hydrogen-passivated Si0.5Ge0.5(100)-(2×1) surface with a single H on every dimer atom, reaction MoOCl4 → MoOCl3* + Cl* (opening one of the surface's Si-Ge bonds), supercell area of 1.22 nm² / r²SCAN+rVV10 (remark: not checked against measurements; one random arrangement of the alloy; other bonds change too) / ΔE, separated reactants → adsorbed products: -0.77 eV
amorphous Si3N4 with 4.3 NH2 and 4.3 NH per nm², reaction [C2H5S2]* + Ru(tmm)(CO)3 → [C2H5S2]Ru(tmm)(CO)2* + CO (Ru(tmm)(CO)3 = tricarbonyl(trimethylenemethane)ruthenium) at a full inhibitor layer of 1,2-ethanedithiol (bound by ethanedithiol + NH2* → C2H5S2* + NH3; 3.4 per nm²), less one molecule per cell,, 1.16 nm² cell / rev-vdW-DF2//r²SCAN+rVV10 (remark: not checked against measurements; its edge-sharing tetrahedra may be unusually reactive; one patch of a glass that a learned potential made; the reference layer relaxed to a lower form; the slab has a lower form) / ΔE, separated reactants → adsorbed products: 0.38 eV / reaction energy from the separated reactants to the separated products: 0.51 eV